Simulation summary

With MACE-MPA-0 (machine-learned potential), we obtain for VF2 [P42/mnm] (-0.5% biaxial strain in the (001) plane) a strain-induced change in total energy of 0.216 meV atom⁻¹ and an average of the two in-plane principal stresses (tension taken as positive) of -0.542 GPa.
With LDA, we obtain for cotunnite HfO2 [Pnma] (-1% biaxial strain in the (010) plane) a strain-induced change in total energy of 3.239 meV atom⁻¹ and an average of the two in-plane principal stresses (tension taken as positive) of -5.526 GPa.
With PET-OMAD-S (machine-learned potential), we obtain for ordered In₀.₈₇₅Al₀.₁₂₅N [Pm] (-1% isotropic strain within the (001) plane) a strain-induced change in total energy of 2.431 meV atom⁻¹ and an average of the two in-plane principal stresses (tension taken as positive) of -2.630 GPa.
With PBEsol, we obtain for a sheet of Ge2SbScSe5 (-1% biaxial strain in its plane) a strain-induced change in total energy of 1.790 meV atom⁻¹ and a mean in-plane 2D stress (positive = tensile) of -1.798 N/m.
Calculations on quartz-type GeO₂ (+2% isotropic strain within the (0001) plane) with PBEsol yield a strain-induced change in total energy of 1.635 meV atom⁻¹ and an average of the two in-plane principal stresses (tension taken as positive) of 1.260 GPa.
Calculations on orthorhombic NbPO₅ [Pnma] ([100] axis strained uniaxially by +2%) with PBEsol yield a strain-induced change in total energy of 3.101 meV atom⁻¹ and a uniaxial stress (+ tensile, − compressive) of 3.566 GPa.
With PET-OMat-S (machine-learned potential), we obtain for CoKO₂ [Cmme] (-1% isotropic strain within the (110) plane) a strain-induced change in total energy of 1.344 meV atom⁻¹ and an average of the two in-plane principal stresses (tension taken as positive) of -1.487 GPa.
With PBEsol, we obtain for SnZrBa₂O₆ [P4/mmm] (+2.4% isotropic strain within the (110) plane) a strain-induced change in total energy of 15.36 meV atom⁻¹ and an average of the two in-plane principal stresses (tension taken as positive) of 7.090 GPa.
Calculations on Sn₂Ag₃Li₃ [R3m] (uniaxial [11̄00] strain of +1%, laterally clamped) with CHGNet 0.3.0 (machine-learned potential) yield a strain-induced change in total energy of 0.407 meV atom⁻¹ and a uniaxial stress (+ tensile, − compressive) of 0.708 GPa.
With LDA, we obtain for HgZnSe2 [R3m] (+2.4% biaxial strain in the (11-20) plane) a strain-induced change in total energy of 8.573 meV atom⁻¹ and an average of the two in-plane principal stresses (tension taken as positive) of 2.375 GPa.
Calculations on SiO₂ [Pna2₁] ([001] axis strained uniaxially by -3%) with non-SCC DFTB (tight binding) yield a strain-induced change in total energy of 3.010 meV atom⁻¹ and a uniaxial stress (+ tensile, − compressive) of -2.270 GPa.
With PET-OMat-S (machine-learned potential), we obtain for ordered Sn₀.₅Ge₀.₅ [P6̄m2] (ε_biax = +3% in the (112̄0) plane, all other strains zero) a strain-induced change in total energy of 16.82 meV atom⁻¹ and an average of the two in-plane principal stresses (tension taken as positive) of 2.837 GPa.
With r2SCAN, we obtain for ordered Si₀.₃₇₅Ge₀.₆₂₅ [Pmm2] (+1.5% isotropic strain within the (100) plane) a strain-induced change in total energy of 5.406 meV atom⁻¹ and an average of the two in-plane principal stresses (tension taken as positive) of 2.814 GPa.
Calculations on hcp Ag (+1.2% isotropic strain within the (101̄0) plane) with optB88-vdW (remark: doubtful) yield a strain-induced change in total energy of 2.665 meV atom⁻¹.
Calculations on Pb₂GeSe₃ [P3̄m1] ([0001]–[11̄00] shear strain: +3.6%) with PBE yield a strain-induced change in total energy of 4.867 meV atom⁻¹ and a shear stress of 1.557 GPa.
With PBE+D3(BJ), we obtain for BiSb3Te6 [Pm] (-3% uniaxial strain along [010], other dimensions held) a strain-induced change in total energy of 7.246 meV atom⁻¹ and a uniaxial stress (+ tensile, − compressive) of -2.501 GPa.